DFT results

[optB88-vdW] BaPtGaSnGe [Aem2]: volume = 25 Å³/atom